{"compound": "hexagonal dihafnium sulfide (Hf₂S)", "space_group": "#194", "system": "+2.4% strain applied along the [112̄0] axis", "method": "optPBE-vdW", "N(E) within ~0.2 eV of E_F [states/eV per atom]": 0.463, "E(ε) − E(0) [meV per atom]": 4.828, "uniaxial stress (tension positive) [GPa]": 3.194}
{"compound": "Ca2Au3Si", "space_group": "R-3m", "method": "SG4", "N(E) within ~0.2 eV of E_F [states/eV per atom]": 0.372}
{"compound": "monoclinic Hf₃S₄Te₂", "space_group": "#12", "system": "(100)-plane biaxial strain: -2%", "method": "HISS", "N(E) within ~0.2 eV of E_F [states/eV per atom]": 0.059}
{"compound": "cubic Rb₂NaZnF₆", "space_group": "#225", "method": "LDA", "remark": "doubtful: the average over energy may be far from the value at the Fermi level itself, and can even change the other way", "N(E) within ~0.2 eV of E_F [states/eV per atom]": 0.852}
{"compound": "monoclinic Cu₅Sn", "space_group": "#5", "method": "r²SCAN", "N(E) within ~0.2 eV of E_F [states/eV per atom]": 0.276}
{"compound": "tetragonal SrTiPt", "space_group": "#129", "system": "with the lattice vectors of SrHfPt", "method": "HSE12s", "N(E) within ~0.2 eV of E_F [states/eV per atom]": 0.903}
{"compound": "tetragonal HfZrCu", "space_group": "#129", "method": "LDA", "N(E) within ~0.2 eV of E_F [states/eV per atom]": 0.634}
{"compound": "orthorhombic MgGeZn₃O₅", "space_group": "#44", "method": "SOGGA", "N(E) within ~0.2 eV of E_F [states/eV per atom]": 0.072}